When ZnGaPO (Pca2_1) is calculated with SevenNet-l3i5 (machine-learned potential), the ΔE_f is -0.78 eV atom⁻¹. When Au3Co2NiO6 (C2/m) is calculated with DFT (LDA) (remark: not the ground state; doubtful: it includes the strain energy of another functional's geometry), the ΔE_f is -0.96 eV atom⁻¹. When Sc2Zr3Zn2 (R3m) is calculated with DFT-r2SCAN, the ΔE_f is -0.19 eV atom⁻¹. We ran PET-MAD-S 1.6 (machine-learned potential) on MgScCuPt (P4mm) and found that its ΔE_f is -0.67 eV atom⁻¹. We ran DFT-r2SCAN on Ga3SnCN3 (Pm) and found that its ΔE_f is -0.21 eV atom⁻¹. When NaCdTeI (R3m) is calculated with DFT-r2SCAN, the ΔE_f is -0.94 eV atom⁻¹. We ran DFT-HSE06 on V5W4 (P-3m1) and found that its ΔE_f is -0.08 eV atom⁻¹. We ran DFT-HSE06 on La2GeTiO6 (R-3) and found that its ΔE_f is -2.91 eV atom⁻¹. We ran PET-OMat-S (machine-learned potential) on FePt2Cd (P4/mmm) and found that its ΔE_f is -0.27 eV atom⁻¹. When V4AuC2S (P-6m2) is calculated with DFT-HSE06 (remark: doubtful: it includes the strain energy of another functional's geometry), the ΔE_f is -0.66 eV atom⁻¹. When LiScC (F-43m) is calculated with DFT (LDA), the ΔE_f is -0.32 eV atom⁻¹. We ran DFT-PBEsol on Na3LiH4Se4 (P1) and found that its ΔE_f is -0.58 eV atom⁻¹. We ran DFT-PBEsol on Fe2As2O7 (C2/m) and found that its ΔE_f is -1.12 eV atom⁻¹. When K2ZnCl4 (KZC) (I4/mmm) is calculated with DFT-r2SCAN, the ΔE_f is -1.86 eV atom⁻¹. When Y3N2 (R-3m) is calculated with vdW-DF3-opt2 (remark: doubtful: it includes the strain energy of another functional's geometry), the ΔE_f is -1.54 eV atom⁻¹. We ran DFT-PBEsol on Mg2Zn2S3Se (R3m) and found that its ΔE_f is -1.07 eV atom⁻¹. When Hf3TiCN2 (I4mm) is calculated with DFT-PBEsol, the ΔE_f is -1.36 eV atom⁻¹. We ran OFR2 on ZnInGa3 (Cm) and found that its ΔE_f is 0.04 eV atom⁻¹. We ran DFT-PBEsol on VCr7 (I4/mmm) and found that its ΔE_f is -0.04 eV atom⁻¹. When CaY3Pt4Zn2 (C2) is calculated with DFT-HSE06, the ΔE_f is -1.12 eV atom⁻¹. We ran DFT-PBEsol on Mg6IrRh2 (P-3m1) and found that its ΔE_f is -0.28 eV atom⁻¹. We ran DFT-HSE06 on LuAgOS (Cmme) and found that its ΔE_f is -2.01 eV atom⁻¹. When Zn3Al2S5Se (R3) is calculated with DFT-PBEsol, the ΔE_f is -0.90 eV atom⁻¹. When BeHgGeS4 (I-4) is calculated with PBEsol+D3(BJ) (remark: doubtful: it includes the strain energy of another functional's geometry), the ΔE_f is -0.58 eV atom⁻¹.